crystal	space group	system	experimental value	functional	remark	VBM depth below vacuum [eV]
ZnS (zinc sulfide)	P4_2/mnm, no. 136	(001) surface, d_slab = 11.4 Å	ZnS (phase not stated): ionisation energy 7.6 eV	DFT-PBEsol	-	6.06
B2AsSb	R3m	(11-20) surface, 8.9 Å film	-	DFT-PBE	-	4.86
WSSe	C2/m, no. 12	2D sheet, number of layers: 1	-	HSE06@PBE	-	5.52
RbLiS (100) surface	P4/nmm, no. 129	d_slab = 10.9 Å	-	DFT-PBEsol	-	3.92
LuN	Fm-3m	(110) surface, 10.1 Å film	-	r2SCAN+rVV10	-	3.26
InGaPSb (11-20) surface	P3m1, no. 156	d_slab = 6.3 Å	-	DFT-PBEsol	-	5.10
WS3 (tungsten trisulfide)	P4/ncc, no. 130	2D sheet, 3 monolayers	-	DFT-HSE06	-	6.20
sanmartinite (zinc tungstate)	-	(001) surface, d_slab = 12.3 Å	-	WC	-	7.72
MoSTe	-	S-site P (P_S) in a sheet, 14.3% P substitution	-	SCAN	doubtful	4.50
rhombohedral lithium niobate (11-20) surface	R3c, no. 161	d_slab = 7.8 Å	-	DFT-PBE	-	7.19
BaSrF4 (11-20) surface	R-3m, no. 166	d_slab = 8.6 Å	-	HSE06@PBE	-	8.26
MgSiO3	C2/m	(100) surface, 5.2 Å film	-	DFT-PBEsol	-	6.38
GaSb (gallium antimonide)	-	slab model of the (10-10) surface, approx. thickness 11 Å, As instead of the outermost Sb	-	PBEsol+D3(BJ)	-	4.75
SnSSe	Cm	sheet, 1 layer	-	r2SCAN+D3(BJ)	doubtful	6.36
Ga2SeS	P-3m1, no. 164	2D sheet, 3 monolayers	-	PBE+D3(BJ)	doubtful	5.66
SrPbF4	R-3m	(11-20) surface, 8.4 Å film	-	DFT-PBE	-	6.37
InGaSTe (100) surface	Pmn2_1, no. 31	d_slab = 4.1 Å	-	HSE06@PBE	-	5.65
MgZn4S5 (100) surface	I-4, no. 82	d_slab = 12.8 Å	-	r2SCAN+rVV10	-	6.29
BN (boron nitride)	-	2D sheet	-	DFT-HSE06	-	6.63
WS2 (tungsten disulfide)	-	2D sheet	-	DFT-HSE06	-	6.11
wurtzite gallium arsenide (10-10) surface	P6_3mc, no. 186	d_slab = 14.0 Å	GaAs (F-43m): ionisation energy 5.56 eV	DFT-r2SCAN	-	5.10
corundum-type lutetium sulfide (0001) surface	-	d_slab = 12.0 Å	-	DFT-PBEsol	-	7.11
GeSiN2O (010) surface	Cc, no. 9	d_slab = 11.3 Å	-	DFT-PBEsol	-	6.64
Zn2STe (11-20) surface	P3m1, no. 156	d_slab = 4.0 Å	-	HSE06@PBE	-	6.51